MnCrVO₆ (space group P-42₁m)
functional: r²SCAN+U
net magnetic moment μ: 0.00 μB per atom